| compound | case | functional | remark | Hill average of the bulk modulus, K<sub>H</sub> [GPa] | arithmetic mean of the Voigt and Reuss shear moduli [GPa] |
|---|---|---|---|---|---|
| Y,Ce-codoped polar orthorhombic (Pca2_1) ZrO<sub>2</sub> with Y on 6.25% and Ce on 3.12% of the cation sites and compensating vacancies on 1.56% of the O sites | zero stress, one Zr<sub>29</sub>Y<sub>2</sub>CeO<sub>63</sub> special quasirandom structure (SQS) | r2SCAN+rVV10 | not checked against measurements | 206 | 98 |
| Pca2₁ Hf<sub>0.5</sub>Zr<sub>0.5</sub>O<sub>2</sub> with 12.5% Al on cation sites and 6.25% F on anion sites | zero stress, one Hf<sub>14</sub>Zr<sub>14</sub>Al<sub>4</sub>O<sub>60</sub>F<sub>4</sub> special quasirandom structure (SQS) | HSE06 | not checked against measurements; a more distorted form of the stress-free polar phase is lower; uncertain, as one strain is very soft | 154 | 74 |
| polar Pca2₁ ZrO<sub>2</sub> with cation-site fractions of 3.12% Mg and 3.12% Mo | zero stress, one Zr<sub>30</sub>MgMoO<sub>64</sub> special quasirandom structure (SQS) | PBEsol | not checked against measurements | 191 | 98 |
| polar Pca2₁ Hf<sub>0.5</sub>Zr<sub>0.5</sub>O<sub>2</sub> with cation-site fractions of 6.25% La and 6.25% Ta | zero stress, one Hf<sub>14</sub>Zr<sub>14</sub>La<sub>2</sub>Ta<sub>2</sub>O<sub>64</sub> special quasirandom structure (SQS) | HSE06 | not checked against measurements | 199 | 103 |
| polar Pca2₁ HfO<sub>2</sub> with cation-site fractions of 3.12% In and 3.12% Ta | zero stress, one Hf<sub>30</sub>InTaO<sub>64</sub> special quasirandom structure (SQS) | HSE06 | not checked against measurements | 215 | 116 |
| polar Pca2₁ ZrO<sub>2</sub> with cation-site fractions of 6.25% Gd and 6.25% Ta | zero stress, one Zr<sub>28</sub>Gd<sub>2</sub>Ta<sub>2</sub>O<sub>64</sub> special quasirandom structure (SQS) | r2SCAN+rVV10 | not checked against measurements | 205 | 105 |
| polar orthorhombic (Pca21) ZrO2 with Be on 3.12% of the cation sites and compensating vacancies on 1.56% of the O sites | stress-free, one quasi-random Zr31BeO63 cell | r2SCAN | not checked against measurements; uncertain, as one strain is very soft | 189 | 94 |
| polar orthorhombic (Pca21) ZrO2 with La on 6.25% of the cation sites and Ta on 6.25% of the cation sites | stress-free, one quasi-random Zr28La2Ta2O64 cell | HSE06 | not checked against measurements | 193 | 99 |
| polar Pca2₁ Hf<sub>0.5</sub>Zr<sub>0.5</sub>O<sub>2</sub> with cation-site fractions of 3.12% In and 3.12% Ta | zero stress, one Hf<sub>15</sub>Zr<sub>15</sub>InTaO<sub>64</sub> special quasirandom structure (SQS) | r2SCAN | not checked against measurements | 208 | 110 |
| polar Pca2₁ phase of HfO<sub>2</sub> with 6.25 cat.% B and compensating vacancies on 1.56% of O sites | zero stress, one Hf<sub>30</sub>B<sub>2</sub>O<sub>63</sub> special quasirandom structure (SQS) | PBEsol | not checked against measurements | 198 | 96 |
| monoclinic (P21/c) ZrO2 with Gd on 12.5% of the cation sites, Si on 6.25% of the cation sites and compensating vacancies on 3.12% of the O sites | stress-free, one quasi-random Zr26Gd4Si2O62 cell | r2SCAN+rVV10 | not checked against measurements | 167 | 76 |
| polar orthorhombic (Pca21) Hf0.5Zr0.5O2 with La on 12.5% of the cation sites and Nb on 12.5% of the cation sites | stress-free, one quasi-random Hf12Zr12La4Nb4O64 cell | r2SCAN+rVV10 | not checked against measurements; uncertain, as one strain is very soft | 135 | 84 |
| polar orthorhombic (Pca21) HfO2 with Al on 3.12% of the cation sites, Gd on 3.12% of the cation sites and compensating vacancies on 1.56% of the O sites | stress-free, one quasi-random Hf30AlGdO63 cell | r2SCAN+rVV10 | not checked against measurements | 212 | 108 |
| tetragonal P42/nmc Hf<sub>0.5</sub>Zr<sub>0.5</sub>O<sub>2</sub> co-doped with La on 6.25% of cation sites and F on 3.12% of anion sites | zero stress, one Hf<sub>15</sub>Zr<sub>15</sub>La<sub>2</sub>O<sub>62</sub>F<sub>2</sub> special quasirandom structure (SQS) | r2SCAN+rVV10 | not checked against measurements | 189 | 56 |
| La,Ge-codoped polar orthorhombic (Pca2_1) ZrO<sub>2</sub> with La on 12.5% and Ge on 6.25% of the cation sites and compensating vacancies on 3.12% of the O sites | zero stress, one Zr<sub>26</sub>La<sub>4</sub>Ge<sub>2</sub>O<sub>62</sub> special quasirandom structure (SQS) | HSE06 | not checked against measurements; the polar phase is strongly distorted; a more distorted form of the stress-free polar phase is lower | 162 | 71 |
| Sn-alloyed polar Pca2₁ ZrO<sub>2</sub> with Sn on 25% of cation sites | zero stress, one Zr<sub>24</sub>Sn<sub>8</sub>O<sub>64</sub> special quasirandom structure (SQS) | LDA | not checked against measurements; uncertain, as one strain is very soft | 166 | 97 |
| Y,Ge-codoped polar orthorhombic (Pca2_1) Hf<sub>0.5</sub>Zr<sub>0.5</sub>O<sub>2</sub> with Y on 6.25% and Ge on 3.12% of the cation sites and compensating vacancies on 1.56% of the O sites | zero stress, one Zr<sub>15</sub>Hf<sub>14</sub>Y<sub>2</sub>GeO<sub>63</sub> special quasirandom structure (SQS) | r2SCAN+rVV10 | not checked against measurements | 202 | 95 |
| Si-alloyed polar Pca2₁ ZrO<sub>2</sub> with Si on 6.25% of cation sites | zero stress, one Zr<sub>30</sub>Si<sub>2</sub>O<sub>64</sub> special quasirandom structure (SQS) | PBEsol | not checked against measurements; uncertain, as one strain is very soft | 184 | 74 |
| polar Pca2₁ phase of HfO<sub>2</sub> with 18.8 cat.% Y and compensating vacancies on 4.69% of O sites | zero stress, one Hf<sub>26</sub>Y<sub>6</sub>O<sub>61</sub> special quasirandom structure (SQS) | r2SCAN+rVV10 | not checked against measurements; the polar phase is strongly distorted | 214 | 93 |
| Sc-doped polar orthorhombic (Pca2_1) HfO<sub>2</sub> with Sc on 6.25% of cation sites, compensating vacancies on 1.56% and uncompensated vacancies on 3.12% of the O sites | zero stress, one Hf<sub>30</sub>Sc<sub>2</sub>O<sub>61</sub> special quasirandom structure (SQS) | PBEsol | not checked against measurements | 208 | 102 |
| polar Pca2₁ Hf<sub>0.5</sub>Zr<sub>0.5</sub>O<sub>2</sub> with cation-site fractions of 6.25% Sc and 6.25% Ta | zero stress, one Hf<sub>14</sub>Zr<sub>14</sub>Sc<sub>2</sub>Ta<sub>2</sub>O<sub>64</sub> special quasirandom structure (SQS) | HSE06 | not checked against measurements | 208 | 112 |
| La,Ce-codoped polar orthorhombic (Pca2_1) HfO<sub>2</sub> with La on 12.5% and Ce on 6.25% of the cation sites and compensating vacancies on 3.12% of the O sites | zero stress, one Hf<sub>26</sub>La<sub>4</sub>Ce<sub>2</sub>O<sub>62</sub> special quasirandom structure (SQS) | r2SCAN+rVV10 | not checked against measurements; the polar phase is strongly distorted | 206 | 91 |
| tetragonal (P42/nmc) Hf0.5Zr0.5O2 with C on 3.12% of the cation sites | stress-free, one quasi-random Zr16Hf15CO64 cell | r2SCAN+rVV10 | not checked against measurements; the tetragonal cell is distorted, and is tetragonal only on average | 183 | 50 |
| polar Pca2₁ ZrO<sub>2</sub> with cation-site fractions of 9.38% Sc and 9.38% V | zero stress, one Zr<sub>26</sub>Sc<sub>3</sub>V<sub>3</sub>O<sub>64</sub> special quasirandom structure (SQS) | r2SCAN | not checked against measurements | 164 | 63 |